First-principles data

crystal; space group; case; theory; remark; result
gallium antimonide-I; -; Si replacing Sb, q = -1, defect density 1×10²⁰ cm⁻³, without phonon-carrier scattering; PBEsol (partly with r2SCAN force constants) + T-matrix and Boltzmann transport; "the same calculation in r2SCAN missed its lab check on dopants that give free carriers; the defect's scattering is probably a little low; the host's gap nearly or wholly closes in this functional"; "mean phonon-defect scattering rate from the force-constant change alone (0.5 THz) 0.0030 ns⁻¹; mean phonon-defect scattering rate from the force-constant change alone (1 THz) 0.18 ns⁻¹; mean phonon-defect scattering rate from the force-constant change alone (1.5 THz) 5.4 ns⁻¹; mean phonon-defect scattering rate from the force-constant change alone (2 THz) 5.2 ns⁻¹; mean phonon-defect scattering rate from the force-constant change alone (3 THz) 0.50 ns⁻¹"
cubic boron phosphide; -; W replacing B, q = +1, S = 2/2, without phonon–carrier scattering, n_def = 1×10²⁰ cm⁻³; HSE06 (partly with r2SCAN force constants) + T-matrix and Boltzmann transport; "the same calculation in r2SCAN missed its lab check on dopants that give free carriers; leaves out scattering by the defect's spin or reorientation; from a small supercell, whose images affect the defect strongly"; "mean phonon-defect scattering rate from the force-constant change alone (1.5 THz) 0.16 ns⁻¹; mean phonon-defect scattering rate from the force-constant change alone (2 THz) 0.52 ns⁻¹; mean phonon-defect scattering rate from the force-constant change alone (3 THz) 3.0 ns⁻¹; mean phonon-defect scattering rate from the force-constant change alone (4 THz) 12 ns⁻¹; mean phonon-defect scattering rate from the force-constant change alone (6 THz) 260 ns⁻¹; mean phonon-defect scattering rate from the force-constant change alone (8 THz) 190 ns⁻¹"
β-gallium(III) oxide; -; As replacing O, 3-coordinated O site shared by two Ga tetrahedra, net charge +1, phonon–carrier scattering omitted, N_defect = 1×10^20 cm^-3; r2SCAN + T-matrix and Boltzmann transport; "this method missed its lab check on dopants that give free carriers; the defect's scattering is probably a little low"; "mean phonon-defect scattering rate from the force-constant change alone (1.5 THz) 3.3 ns⁻¹; mean phonon-defect scattering rate from the force-constant change alone (2 THz) 68 ns⁻¹; mean phonon-defect scattering rate from the force-constant change alone (3 THz) 98 ns⁻¹; mean phonon-defect scattering rate from the force-constant change alone (4 THz) 120 ns⁻¹; mean phonon-defect scattering rate from the force-constant change alone (6 THz) 110 ns⁻¹"
magnesia; Fm-3m, no. 225; Ni replacing Mg, q = +2, defect density 1×10²⁰ cm⁻³, without phonon-carrier scattering; PBEsol (partly with r2SCAN force constants) + T-matrix and Boltzmann transport; "the same calculation in r2SCAN missed its lab check on dopants that give free carriers; the defect's scattering is probably a little low"; "mean phonon-defect scattering rate from the force-constant change alone (2 THz) 0.091 ns⁻¹; mean phonon-defect scattering rate from the force-constant change alone (3 THz) 0.42 ns⁻¹; mean phonon-defect scattering rate from the force-constant change alone (4 THz) 1.7 ns⁻¹; mean phonon-defect scattering rate from the force-constant change alone (6 THz) 28 ns⁻¹; mean phonon-defect scattering rate from the force-constant change alone (8 THz) 86 ns⁻¹; mean phonon-defect scattering rate from the force-constant change alone (12 THz) 150 ns⁻¹"
4H-silicon carbide; -; Ni replacing Si, polytype 4H, Si h-site, defect charge -1, spin 2S = 3, no carrier-phonon scattering, N_def = 1×10²⁰ cm⁻³; r2SCAN + T-matrix and Boltzmann transport; "this method missed its lab check on dopants that give free carriers; the defect's scattering is probably a little low; leaves out scattering by the defect's spin or reorientation"; "mean phonon-defect scattering rate from the force-constant change alone (2 THz) 0.050 ns⁻¹; mean phonon-defect scattering rate from the force-constant change alone (3 THz) 0.26 ns⁻¹; mean phonon-defect scattering rate from the force-constant change alone (4 THz) 0.87 ns⁻¹; mean phonon-defect scattering rate from the force-constant change alone (6 THz) 6.6 ns⁻¹; mean phonon-defect scattering rate from the force-constant change alone (8 THz) 72 ns⁻¹; mean phonon-defect scattering rate from the force-constant change alone (12 THz) 68 ns⁻¹"
indium gallium zinc oxide; R3m, no. 160; vanadium replacing Ga, ordered structure, +2 charge state, defect concentration 1×10²⁰ cm⁻³, electron-phonon scattering neglected; r2SCAN + T-matrix and Boltzmann transport; "this method missed its lab check on dopants that give free carriers; the defect's scattering is probably a little low; the real, disordered material conducts heat much less well"; "mean phonon-defect scattering rate from the force-constant change alone (0.5 THz) 0.0099 ns⁻¹; mean phonon-defect scattering rate from the force-constant change alone (1 THz) 0.14 ns⁻¹; mean phonon-defect scattering rate from the force-constant change alone (1.5 THz) 0.65 ns⁻¹; mean phonon-defect scattering rate from the force-constant change alone (2 THz) 2.3 ns⁻¹; mean phonon-defect scattering rate from the force-constant change alone (3 THz) 31 ns⁻¹; mean phonon-defect scattering rate from the force-constant change alone (4 THz) 44 ns⁻¹"
ZB gallium(III) arsenide; -; Cu interstitial defect, q = +1, defect density 1×10²⁰ cm⁻³, without phonon-carrier scattering; PBEsol (partly with r2SCAN force constants) + T-matrix and Boltzmann transport; "the same calculation in r2SCAN missed its lab check on dopants that give free carriers; the defect's scattering is probably a little low; rough, as an atom is too loosely held to be harmonic; rough, as it relaxed to another structure than r2SCAN's; that move may be an artifact of one k-point"; "mean phonon-defect scattering rate from the force-constant change alone (0.5 THz) 0.078 ns⁻¹; mean phonon-defect scattering rate from the force-constant change alone (1 THz) 3.0 ns⁻¹; mean phonon-defect scattering rate from the force-constant change alone (1.5 THz) 140 ns⁻¹; mean phonon-defect scattering rate from the force-constant change alone (2 THz) 69 ns⁻¹; mean phonon-defect scattering rate from the force-constant change alone (3 THz) 30 ns⁻¹; mean phonon-defect scattering rate from the force-constant change alone (4 THz) 25 ns⁻¹"
BN; F-43m; Co on B's site, charge -1, 3 unpaired electrons, no free-carrier scattering, 1e20 defects/cm³; PBEsol (partly with r2SCAN force constants) + T-matrix and Boltzmann transport; "the same calculation in r2SCAN missed its lab check on dopants that give free carriers; the defect's scattering is probably a little low; leaves out scattering by the defect's spin or reorientation"; "mean phonon-defect scattering rate from the force-constant change alone (3 THz) 0.088 ns⁻¹; mean phonon-defect scattering rate from the force-constant change alone (4 THz) 0.29 ns⁻¹; mean phonon-defect scattering rate from the force-constant change alone (6 THz) 1.8 ns⁻¹; mean phonon-defect scattering rate from the force-constant change alone (8 THz) 8.0 ns⁻¹; mean phonon-defect scattering rate from the force-constant change alone (12 THz) 150 ns⁻¹; mean phonon-defect scattering rate from the force-constant change alone (16 THz) 130 ns⁻¹"
beta-silicon nitride; -; Al replacing Si, q = -1, defect density 1×10²⁰ cm⁻³, without phonon-carrier scattering; HSE06 (partly with r2SCAN force constants) + T-matrix and Boltzmann transport; "the same calculation in r2SCAN missed its lab check on dopants that give free carriers; the defect's scattering is probably a little low; this method makes the pure crystal's conductivity far too high"; "mean phonon-defect scattering rate from the force-constant change alone (2 THz) 0.099 ns⁻¹; mean phonon-defect scattering rate from the force-constant change alone (3 THz) 1.3 ns⁻¹; mean phonon-defect scattering rate from the force-constant change alone (4 THz) 2.1 ns⁻¹; mean phonon-defect scattering rate from the force-constant change alone (6 THz) 16 ns⁻¹; mean phonon-defect scattering rate from the force-constant change alone (8 THz) 51 ns⁻¹; mean phonon-defect scattering rate from the force-constant change alone (12 THz) 59 ns⁻¹"
cubic diamond (carbon); -; substitutional S atom, charge state +1, 1 unpaired electron, free-carrier scattering neglected, defect concentration 1 × 10²⁰ cm⁻³; HSE06 (partly with r2SCAN force constants) + T-matrix and Boltzmann transport; "the same calculation in r2SCAN missed its lab check on dopants that give free carriers; leaves out scattering by the defect's spin or reorientation; from a small supercell, whose images affect the defect strongly; the force constants are rough"; "mean phonon-defect scattering rate from the force-constant change alone (4 THz) 0.75 ns⁻¹; mean phonon-defect scattering rate from the force-constant change alone (6 THz) 4.4 ns⁻¹; mean phonon-defect scattering rate from the force-constant change alone (8 THz) 18 ns⁻¹; mean phonon-defect scattering rate from the force-constant change alone (12 THz) 170 ns⁻¹; mean phonon-defect scattering rate from the force-constant change alone (16 THz) 160 ns⁻¹; mean phonon-defect scattering rate from the force-constant change alone (24 THz) 78 ns⁻¹"
wurtzite beryllia; -; C replacing Be, q = -4, C relaxed off-site to a vacancy–interstitial-like geometry, no electron–phonon scattering, defect density 1e20 cm⁻³; HSE06 (partly with r2SCAN force constants) + T-matrix and Boltzmann transport; "the same calculation in r2SCAN missed its lab check on dopants that give free carriers; the defect's scattering is probably a little low"; "mean phonon-defect scattering rate from the force-constant change alone (3 THz) 12 ns⁻¹; mean phonon-defect scattering rate from the force-constant change alone (4 THz) 62 ns⁻¹; mean phonon-defect scattering rate from the force-constant change alone (6 THz) 290 ns⁻¹; mean phonon-defect scattering rate from the force-constant change alone (8 THz) 300 ns⁻¹; mean phonon-defect scattering rate from the force-constant change alone (12 THz) 280 ns⁻¹; mean phonon-defect scattering rate from the force-constant change alone (16 THz) 350 ns⁻¹"
cubic indium(III) arsenide; F-43m, no. 216; Zr replacing In, q = +1, defect density 1×10²⁰ cm⁻³, without phonon-carrier scattering; r2SCAN + T-matrix and Boltzmann transport; "this method missed its lab check on dopants that give free carriers; the defect's scattering is probably a little low; the host's gap nearly or wholly closes in this functional"; "mean phonon-defect scattering rate from the force-constant change alone (0.5 THz) 0.15 ns⁻¹; mean phonon-defect scattering rate from the force-constant change alone (1 THz) 4.8 ns⁻¹; mean phonon-defect scattering rate from the force-constant change alone (1.5 THz) 32 ns⁻¹; mean phonon-defect scattering rate from the force-constant change alone (2 THz) 36 ns⁻¹"